Calculated properties

HSE06 ΔSCF on r2SCAN+rVV10 geometries run on hydroxylated m-HfO2(001) at a bridging OH coverage of 7.6 nm⁻², N atom (in C11H24N3Zr; bonded to H, 2 C and Zr; donating an H bond to O) of reacted ZrCp(NMe2)3 (turned into C11H24N3Zr (with H from the slab, on Hf and O)), θ = 0.95 nm⁻² (remark: its lab check passed, but had no case like this; other products may be lower) finished: core-level N 1s binding energy (from the vacuum level of the adsorbate-free surface, calibrated to one measured line) = 405.23 eV
LAK on r2SCAN geometries run on amorphous Ga2O3, metal atom (of those within 4 Å) whose 1s level changes most at interstitial H (charge +1) (remark: such values missed their lab check; a learned potential made the glass; some sites include a lasting rearrangement of the glass) finished: size of the quadrupole coupling C_Q of ⁷¹Ga (mean over 31 sites where that is Ga) = 17.8 MHz, size of the quadrupole coupling C_Q of ⁷¹Ga (lowest of 31 sites where that is Ga) = 5.9 MHz, size of the quadrupole coupling C_Q of ⁷¹Ga (highest of 31 sites where that is Ga) = 32.3 MHz, scatter (1σ) of the size of the quadrupole coupling C_Q of ⁷¹Ga (over 31 sites where that is Ga) = 7.2 MHz, size of the quadrupole coupling C_Q of ⁷¹Ga (mean over the 14 sites where it's bonded to 4 O) = 21.2 MHz, size of the quadrupole coupling C_Q of ⁷¹Ga (mean over the 14 sites where it's bonded to 5 O) = 15.9 MHz